At the r2SCAN for the defects, against the other code's G0W0 band edges level, wurtzite AlN shows a p-type doping limit above the G0W0 VBM of 0.85 eV and an n-type pinning energy below the G0W0 conduction band minimum of -0.06 eV.